First-principles data

Sr₂MgSbAs in No. 36, p-type conduction by r2SCAN with spin–orbit coupling -> thermopower S with 1e+18 carriers/cm³ at 900 K 629 μV/K, thermopower S with 1e+19 carriers/cm³ at 900 K 441 μV/K, thermopower S with 1e+20 carriers/cm³ at 900 K 251 μV/K, thermopower S with 1e+21 carriers/cm³ at 900 K 97 μV/K
Ba7Cl2F12 in P-6, electrons by HSE06 with spin–orbit coupling -> thermopower S with 1e+18 carriers/cm³ at 900 K -577 μV/K, thermopower S with 1e+19 carriers/cm³ at 900 K -380 μV/K, thermopower S with 1e+20 carriers/cm³ at 900 K -190 μV/K, thermopower S with 1e+21 carriers/cm³ at 900 K -48 μV/K
Zn3GeF8 in Cm, electrons by HSE06 with spin–orbit coupling -> thermopower S with 1e+18 carriers/cm³ at 900 K -719 μV/K, thermopower S with 1e+19 carriers/cm³ at 900 K -520 μV/K, thermopower S with 1e+20 carriers/cm³ at 900 K -323 μV/K, thermopower S with 1e+21 carriers/cm³ at 900 K -129 μV/K
Ta₃Sb(PO₄)₆ in No. 146, electron carriers by r2SCAN with spin–orbit coupling (remark: The electrons are so heavy that they may hop rather than move in bands, which the calculation assumes) -> thermopower S with 1e+18 carriers/cm³ at 900 K -776 μV/K, thermopower S with 1e+19 carriers/cm³ at 900 K -577 μV/K, thermopower S with 1e+20 carriers/cm³ at 900 K -378 μV/K, thermopower S with 1e+21 carriers/cm³ at 900 K -175 μV/K
BaSr₂Hf₂O₇ in No. 139, p-type conduction by r2SCAN with spin–orbit coupling -> thermopower S with 1e+18 carriers/cm³ at 900 K 829 μV/K, thermopower S with 1e+19 carriers/cm³ at 900 K 631 μV/K, thermopower S with 1e+20 carriers/cm³ at 900 K 434 μV/K, thermopower S with 1e+21 carriers/cm³ at 900 K 244 μV/K
SrAgAs in P63/mmc, holes by r2SCAN with spin–orbit coupling (remark: The undoped crystal's own electrons and holes change the coefficient by 10 μV/K or more up to 10¹⁸ per cm³ at 300 K, up to 10¹⁹ at 600 K and up to 10¹⁹ at 900 K, and the second set's often at heavier doping and lower temperature too. Those values, of which some even have their sign reversed, hang on the gap, and on giving electrons and holes the same relaxation time. r2SCAN usually makes a gap too narrow. HSE06 gives these bands a gap of 0.32 eV) -> thermopower S with 1e+18 carriers/cm³ at 900 K -20 μV/K, thermopower S with 1e+19 carriers/cm³ at 900 K 141 μV/K, thermopower S with 1e+20 carriers/cm³ at 900 K 146 μV/K
bismuth metaphosphate in No. 14, p-type conduction by HSE06 with spin–orbit coupling -> thermopower S with 1e+18 carriers/cm³ at 900 K 710 μV/K, thermopower S with 1e+19 carriers/cm³ at 900 K 512 μV/K, thermopower S with 1e+20 carriers/cm³ at 900 K 314 μV/K, thermopower S with 1e+21 carriers/cm³ at 900 K 124 μV/K
NaBrO₂·3H₂O in No. 2, electron carriers by HSE06 with spin–orbit coupling -> thermopower S with 1e+18 carriers/cm³ at 900 K -746 μV/K, thermopower S with 1e+19 carriers/cm³ at 900 K -547 μV/K, thermopower S with 1e+20 carriers/cm³ at 900 K -349 μV/K, thermopower S with 1e+21 carriers/cm³ at 900 K -157 μV/K
TiSn₂O₄ in No. 135, p-type conduction by r2SCAN with spin–orbit coupling (remark: The undoped crystal's own electrons and holes change the coefficient by 10 μV/K or more up to 10¹⁸ per cm³ at 900 K, and the second set's often at heavier doping and lower temperature too. Those values hang on the gap, and on giving electrons and holes the same relaxation time. r2SCAN usually makes a gap too narrow) -> thermopower S with 1e+18 carriers/cm³ at 900 K 677 μV/K, thermopower S with 1e+19 carriers/cm³ at 900 K 538 μV/K, thermopower S with 1e+20 carriers/cm³ at 900 K 341 μV/K, thermopower S with 1e+21 carriers/cm³ at 900 K 150 μV/K
Ag₂Ga₂Se₃S in No. 5, p-type conduction by r2SCAN with spin–orbit coupling (remark: The undoped crystal's own electrons and holes change the coefficient by 10 μV/K or more up to 10¹⁸ per cm³ at 900 K, and the second set's often at heavier doping and lower temperature too. Those values hang on the gap, and on giving electrons and holes the same relaxation time. r2SCAN usually makes a gap too narrow. HSE06 gives these bands a gap of 1.61 eV) -> thermopower S with 1e+18 carriers/cm³ at 900 K 686 μV/K, thermopower S with 1e+19 carriers/cm³ at 900 K 528 μV/K, thermopower S with 1e+20 carriers/cm³ at 900 K 335 μV/K, thermopower S with 1e+21 carriers/cm³ at 900 K 164 μV/K
Cs₂Ni₃Se₄ in No. 69, electron carriers by HSE06 with spin–orbit coupling -> thermopower S with 1e+18 carriers/cm³ at 900 K -753 μV/K, thermopower S with 1e+19 carriers/cm³ at 900 K -555 μV/K, thermopower S with 1e+20 carriers/cm³ at 900 K -357 μV/K, thermopower S with 1e+21 carriers/cm³ at 900 K -161 μV/K
monoclinic lanthanum tantalate in No. 14, p-type conduction by HSE06 with spin–orbit coupling -> thermopower S with 1e+18 carriers/cm³ at 900 K 855 μV/K, thermopower S with 1e+19 carriers/cm³ at 900 K 656 μV/K, thermopower S with 1e+20 carriers/cm³ at 900 K 458 μV/K, thermopower S with 1e+21 carriers/cm³ at 900 K 262 μV/K